First-principles data

| crystal | system | functional | force pulling the fragment of 1 Al and 1 Cl back (at 14.4 fs) [eV/Å] | force pulling the fragment of 1 Al and 1 Cl back (at 28.84 fs) [eV/Å] | force pulling the fragment of 1 Al and 1 Cl back (at 48.31 fs) [eV/Å] | force pulling the fragment of 1 Al and 1 Cl back (at 69.93 fs) [eV/Å] | force pulling the fragment of 1 Al and 1 Cl back (at 108.89 fs) [eV/Å] | force pulling the fragment of 1 Al and 1 Cl back (at 175.11 fs) [eV/Å] |
|---|---|---|---|---|---|---|---|---|
| (100)-oriented aluminum with 3.1 × 10¹⁴ chlorine atoms/cm² added to its bare surface | recoil ejection of AlCl from the surface, kick along the outward normal to the group fragment of 1 Al and 1 Cl as a whole, which has 1 Al-Al and 2 Al-Cl bonds to the surface and whose Al lies 1.87 Å below the highest atom, 1.27 nm² cell at 0 K, one trajectory after a recoil of 5.009 eV | r²SCAN molecular dynamics | 2.17 | 2.66 | 2.22 | 1.55 | 0.84 | 0.20 |